DFT results

We ran r²SCAN on BrI4InK4 (space group #8) and found that its mass density is 3.344 g/cm3, its average nearest-neighbor distance ⟨dNN⟩ is 3.421 Å, its lattice parameter a is 15.62 Å, its lattice parameter b is 6.987 Å, its c-axis length is 11.04 Å and its β (conventional cell) is 134.9 °.
When the Ti-Zn compound Ti4Zn3 (space group #191) is calculated with SevenNet-0 (machine-learned potential), the min. optical phonon freq. at Γ (imag. as negative) is 106.5 cm-1.
When Al2As3Ga3N2 (space group #119) (in the Ga3Al2N2P3 lattice) is calculated with GGA-PBEsol, the calculated Eg is 0.00 eV.
We ran GGA-PBEsol on B2 CoSi (biaxial ε∥ = -0.75%, (001) plane) and found that its min. optical phonon freq. at Γ (imag. as negative) is 271.0 cm-1.
We ran optB86b-vdW on the Cu-Al compound CuAl (space group #191) (in the NiAl lattice) and found that its N(E) within ~0.2 eV of EF is 0.273 states/eV per atom.
We ran GGA-PBEsol on Sc2AlN3 (space group C2/m) and found that its elastic Debye temperature θD is 933.9 K.
When AsAu3Se4 (space group #121) is calculated with r²SCAN, the E_form is 0.08 eV per atom.
When Na3Sr3AsSb2 (space group P-62m) is calculated with MS1, the reciprocal of the direction-averaged inverse hole effective mass is 0.297 m_e.